DFT results

Within hybrid DFT (HSE06), a nearest-neighbor Vac_{Si}–N_{C} pair in 4H-silicon carbide (P6_3mc) (4H polytype, charge -2, spin 1/2, on the hexagonal site of C and the quasi-cubic site of Si, about C1 symmetry, nucleus: C with 3 Si at 1.78 Å, 3.38 Å from the atom with the most spin) is found to have an A_iso(¹³C) of 15.6 MHz, a dipolar ¹³C hyperfine coupling constant T (A∥ = a_iso + 2T) of 5.62 MHz, a spin density integrated over the atom's Voronoi cell of 0.058 electrons, an atomic s spin population ρs (PAW sphere) of 0.003 electrons and a p-projected spin magnetization within the atom's PAW sphere of 0.031 electrons.